According to r2SCAN+rVV10, cubic tantalum carbide (100) on top of orthorhombic ditungsten carbide (111) has a work of separation of 3.58 J/m², a shortest distance across of 2.02 Å and a contact potential of -0.820 eV.
At the r2SCAN+rVV10 level, cubic calcium (111) on top of hexagonal dihafnium sulfide (10-10) shows a work of separation of 1.70 J/m², a shortest distance across of 2.74 Å and a contact potential of -1.10 eV.
At the r2SCAN+rVV10 level, monoclinic Ta2Te3 (20-1) on top of cubic sodium bromide (110) (remark: this method failed a lab check: work of separation) shows a work of separation of 0.215 J/m².
According to r2SCAN+rVV10, tetragonal tin dioxide (110) on top of hexagonal gallium nitride (10-10) has a work of separation of 1.39 J/m², a shortest distance across of 1.84 Å and an interface dipole of 0.977 eV.